First-principles data

* ZnBaOSe in No. 186: PBEsol average electron effective mass 0.19 m_0
* PbGe2Si5 in No. 156: MS1 average volume per atom 22.7 Å³ per atom